Calculated properties

Task: estimate the DFT-PBEsol result for Mg₂GaSbN₄ (Pmn2₁, #31).
Answer: direction-averaged optical dielectric constant 5.745 and long-wavelength index of refraction (isotropic average) 2.397

Task: estimate the HISS result for SrMg₂In (F4̄3m, #216) (remark: without LO-TO splitting).
Answer: maximum zone-center phonon frequency (no LO-TO splitting) 192 cm^-1